## Ga2AlNSb2 [I-4m2, #119]
RPBE results
density of states within about 0.2 eV of the Fermi energy: 0.297 states/eV per atom

## PdCu3As2 [P-4m2, #115]
SCAN results
density of states within about 0.2 eV of the Fermi energy: 0.328 states/eV per atom

## TaNbRu5Pt [Pmm2]
AM05 results
density of states within about 0.2 eV of the Fermi energy: 0.909 states/eV per atom

## Ti2CN [P4/mmm, #123], -1.6% uniaxial strain along [100]
DFT (PBEsol) results
density of states within about 0.2 eV of the Fermi energy: 0.305 states/eV per atom
average v_F: 6.165 10⁵ m/s
strain-induced change in total energy: 3.931 meV atom⁻¹
σ_uniaxial (tensile > 0): -8.262 GPa

## α-elemental thallium
PW91 results
density of states within about 0.2 eV of the Fermi energy: 0.426 states/eV per atom
average v_F: 11.28 10⁵ m/s

## NbC (columbium carbide) [P-6m2, #187], on the lattice of NbN
WC results
density of states within about 0.2 eV of the Fermi energy: 0.736 states/eV per atom
average v_F: 4.047 10⁵ m/s

## InSn [P63/mmc, #194], +1% biaxial strain in the (11-20) plane
DFT (r2SCAN) results
density of states within about 0.2 eV of the Fermi energy: 0.538 states/eV per atom
strain-induced change in total energy: 0.760 meV atom⁻¹
average in-plane stress (σ_xx + σ_yy)/2 (tensile > 0): 0.404 GPa

## Mn3PtCu2Sb3 [P3m1, #156]
DFT (LDA) results
density of states within about 0.2 eV of the Fermi energy: 0.427 states/eV per atom
spin polarization around the Fermi energy: -17.82 %
highest spin moment of any atom: 4.079 μB